{"formula": "ordered Hf0.25Ti0.75O2", "sg": "Pm", "xc": "DFT-PBEsol", "remark": "without LO-TO splitting", "maximum zone-center phonon frequency (no LO-TO splitting) [cm-1]": 991}